Simulation summary

At the rev-vdW-DF2//r2SCAN+rVV10 level, the reaction [C4H9S]* + WOCl4 → Cl* + [C4H9S]WOCl3 at a full inhibitor layer of butanethiol (bound by BuSH → C4H9S* + ½ H2; 6.1 per nm²) on pristine W(110) (slab cell with a surface area of 1.48 nm²) (remark: not checked against measurements) shows a reaction energy (from the separated reactants to the adsorbed products) of 0.77 eV and a reaction energy (from the separated reactants to the separated products) of 1.27 eV. According to ωB97M-V//r2SCAN+rVV10, the reaction O-H* + HfCl4 → O-HfCl3* + HCl at a full inhibitor layer of methanethiol (bound by MeSH + OH* → CH3S* + H2O; 3.3 per nm²), less one molecule per cell, on amorphous HfO₂ with 6.7×10¹⁴ OH/cm² (slab cell with a surface area of 1.19 nm²) (remark: not checked against measurements; one patch of a glass that a learned potential made) has a reaction energy (from the separated reactants to the separated products) of -0.61 eV. According to optB88-vdW//r2SCAN+rVV10, the reaction Ru(tmm)(CO)3 → Ru(tmm)(CO)3* (between the inhibitors; Ru(tmm)(CO)3 = tricarbonyl(trimethylenemethane)ruthenium) at a full inhibitor layer of trimethoxy(propyl)silane (bound by Si(nPr)(OMe)3 → SiC6H15O3* + ½ H2; 1.4 per nm²) on bare Co(0001) (1.47 nm² cell) (remark: not checked against measurements) has a reaction energy (from the separated reactants to the adsorbed products) of -2.12 eV. According to optB88-vdW//r2SCAN+rVV10, the reaction Ta(NtBu)(NMe2)3 → Ta(NtBu)(NMe2)2* + NMe2* (Ta(NtBu)(NMe2)3 = (tert-butylimido)tris(dimethylamido)tantalum) at a full inhibitor layer of butanethiol (bound by BuSH → C4H9S* + ½ H2; 6.1 per nm²) on pristine Cu(111) (slab cell with a surface area of 1.48 nm²) (remark: not checked against measurements; a product has no bond to the surface, and might desorb; a surface atom is drawn up, over an unknown barrier; includes a rearrangement of the surface) has a reaction energy (from the separated reactants to the adsorbed products) of 0.68 eV.